[r2SCAN+rVV10] MgCdZnSe3 in Imm2, Fe substituting for Zn, 1 in 5: total spin magnetic moment of the cell = 4 μB, maximum site-projected spin moment = 3.473 μB
[DFT (r2SCAN)] alpha-O5V2 in Pmmn, No. 59, Y on the vanadium site, site fraction 1/8: total spin magnetic moment of the cell = 2 μB, maximum site-projected spin moment = 1.321 μB
[r2SCAN+D3(BJ)] O1-NiO2 in P-3m1, Cd substituting for Ni, 5.56% Cd: total spin magnetic moment of the cell = 2 μB, maximum site-projected spin moment = 0.294 μB
[HISS] AuFePd2 in P4/mmm, No. 123, neutral interstitial O, supercell of 32 atoms: total spin magnetic moment of the cell = 31.29 μB, maximum site-projected spin moment = 3.525 μB
[PBEsol+SOC] Ge3N4 in I41/amd, No. 141, Nb on the Ge site (4-fold site), site fraction 1/12 (remark: doubtful: the moment doesn't fit the electron count, so bands are partly filled on this k-mesh): total spin magnetic moment of the cell = 0.742 μB, maximum site-projected spin moment = 0.402 μB, largest orbital moment magnitude on any atom = 0.028 μB
[DFT (r2SCAN)] Zr3Si5C8 in P3m1, B substituting for C (site 5 of 8), 1 in 24: total spin magnetic moment of the cell = 1 μB, maximum site-projected spin moment = 0.334 μB
[TASK] Ba2LaO6Ta in C2/m, No. 12, Mn on the Ta site, site fraction 1/4: total spin magnetic moment of the cell = 2 μB, maximum site-projected spin moment = 2.934 μB
[DFT (PBEsol)] FeF3 in I41/amd, Zn substituting for Fe, 1 in 8 (remark: doubtful: the moment doesn't fit the electron count, so bands are partly filled on this k-mesh): total spin magnetic moment of the cell = 4.698 μB, maximum site-projected spin moment = 3.953 μB
[MGGAC] CaO6V2 in C2/m, No. 12, Se on the vanadium site, site fraction 1/6: total spin magnetic moment of the cell = 0.985 μB, maximum site-projected spin moment = 0.205 μB
[DFT (PBEsol)] Cu2GaAlO4 in Pmma, neutral Cu-on-Ga antisite, 32-atom cell (remark: doubtful: the moment doesn't fit the electron count, so bands are partly filled on this k-mesh): total spin magnetic moment of the cell = 1.827 μB, maximum site-projected spin moment = 0.765 μB
[r2SCAN+rVV10] BaMnO8S2 in P321, No. 150, neutral Mn-on-S antisite defect, supercell of 36 atoms: total spin magnetic moment of the cell = 16 μB, maximum site-projected spin moment = 4.076 μB
[DFT (r2SCAN)] stannite Cu2CdSnSe4 in I-42m, Mn substituting for Cu, 25% Mn (remark: doubtful: the moment doesn't fit the electron count, so bands are partly filled on this k-mesh): total spin magnetic moment of the cell = 4.377 μB, maximum site-projected spin moment = 4.352 μB
[DFT (PBEsol)] NNa6Np2O7 in P1, No. 1, two widely spaced dopants: total spin magnetic moment of the cell = 6 μB, maximum site-projected spin moment = 1.518 μB
[DFT (r2SCAN)] eulytine (Bi4O12Si3), Mg on the Si site, site fraction 1/6: total spin magnetic moment of the cell = 2 μB, maximum site-projected spin moment = 0.129 μB
[WC] ilmenite-type LiNbO3, Te on the Nb site, site fraction 1/8: total spin magnetic moment of the cell = 1 μB, maximum site-projected spin moment = 0.156 μB
[r2SCAN0] Pt2S10Sn3 in P-3m1, No. 164, neutral native Sn interstitial, supercell of 45 atoms (remark: doubtful): total spin magnetic moment of the cell = 0.500 μB, maximum site-projected spin moment = 0.048 μB
[WC] Li6NCl3 in P-3m1, neutral Cl-on-N antisite, 40-atom cell (remark: doubtful: the moment doesn't fit the electron count, so bands are partly filled on this k-mesh): total spin magnetic moment of the cell = 1.112 μB, maximum site-projected spin moment = 0.095 μB
[DFT (PBEsol)] Cr2O4Ti in C2/c, No. 15, neutral vacant O site, supercell of 28 atoms: total spin magnetic moment of the cell = 0.000 μB, maximum site-projected spin moment = 2.884 μB
[rVV10] orthorhombic S2Si in Ibam, No. 72, Mg on the Si site, site fraction 1/12: total spin magnetic moment of the cell = 1.929 μB, maximum site-projected spin moment = 0.181 μB
[DFT (r2SCAN)] antifluorite GeMg2, Re on the Mg site, site fraction 1/16 (remark: doubtful: the moment doesn't fit the electron count, so bands are partly filled on this k-mesh): total spin magnetic moment of the cell = 2.034 μB, maximum site-projected spin moment = 1.348 μB
[TASK] chalcopyrite AgAlS2, Pt on the Al site, site fraction 1/10: total spin magnetic moment of the cell = 3 μB, maximum site-projected spin moment = 1.218 μB
[PBEsol+D3(BJ)] CsSbSn in P63mc, No. 186, Te on the Sb site, site fraction 1/8 (remark: doubtful: the moment doesn't fit the electron count, so bands are partly filled on this k-mesh): total spin magnetic moment of the cell = 0.667 μB, maximum site-projected spin moment = 0.136 μB
[AK13] breyite (CaSiO3) in P-1, Ag substituting for Ca (site 1 of 3), 1 in 6: total spin magnetic moment of the cell = 1 μB, maximum site-projected spin moment = 0.490 μB
[AM05] In2Se5 in I4/m, No. 87, neutral vacant In site, supercell of 28 atoms (remark: doubtful: the moment doesn't fit the electron count, so bands are partly filled on this k-mesh): total spin magnetic moment of the cell = 2.657 μB, maximum site-projected spin moment = 0.170 μB